Crystal	Symmetry	Case	Theory	Theoretical E<sub>g</sub> (Na fully extracted) [eV]
Mn<sub>4</sub>NaO<sub>8</sub>	C2/m	element: Na	DFT-r2SCAN	0.87